Computed values

compound  method  remark  result
a single Sn adatom at an A step (with a square microfacet) of Re(0001)  transition-state theory on RPBE with r²SCAN+rVV10's prefactor  the same calculation in r2SCAN+rVV10 missed its lab check on barriers; only a scale, as the barrier is under 3 kT  step-down hop rate per path at 400 °C 1.1e+11 s⁻¹
single Ir adatom at a B-type step on Ir(111) with Ti in every other edge site  transition-state theory on r²SCAN+rVV10  this method missed its lab check on barriers; the adatom is metastable, as it's lower once it enters or rearranges the surface; the added element's arrangement is assumed  step-down hop rate per path at 25 °C 38 s⁻¹; step-down hop rate per path at 100 °C 5400 s⁻¹
single Mo adatom at a square-microfacet (A-type) step on the Ag(111) surface  transition-state theory on r²SCAN+rVV10  this method missed its lab check on barriers; the adatom is metastable, as it's lower once it enters or rearranges the surface  step-down hop rate per path at 25 °C 21000 s⁻¹; step-down hop rate per path at 100 °C 790000 s⁻¹; step-down hop rate per path at 250 °C 4.9e+07 s⁻¹; step-down hop rate per path at 400 °C 4.8e+08 s⁻¹
Hf adatom at a close-packed Nb(110) step  transition-state theory on RPBE with PBEsol's prefactor  the same calculation in r2SCAN+rVV10 missed its lab check on barriers; the slab's magnetism may be an artefact  step-down hop rate per path at 25 °C 2.5e-11 s⁻¹; step-down hop rate per path at 100 °C 9.3e-07 s⁻¹; step-down hop rate per path at 250 °C 0.15 s⁻¹; step-down hop rate per path at 400 °C 120 s⁻¹
single Al adatom at a square-microfacet (A-type) step on the Mg(0001) surface  transition-state theory on PBEsol with r²SCAN+rVV10's prefactor  the same calculation in r2SCAN+rVV10 missed its lab check on barriers; the adatom is metastable, as it's lower once it enters or rearranges the surface  step-down hop rate per path at 25 °C 200000 s⁻¹; step-down hop rate per path at 100 °C 5e+06 s⁻¹; step-down hop rate per path at 250 °C 2e+08 s⁻¹; step-down hop rate per path at 400 °C 1.5e+09 s⁻¹
single Ti adatom at a square-microfacet (A-type) step on the Rh(111) surface  transition-state theory on RPBE with PBEsol's prefactor  the same calculation in r2SCAN+rVV10 missed its lab check on barriers  step-down hop rate per path at 25 °C 5.1 s⁻¹; step-down hop rate per path at 100 °C 1200 s⁻¹; step-down hop rate per path at 250 °C 550000 s⁻¹; step-down hop rate per path at 400 °C 1.7e+07 s⁻¹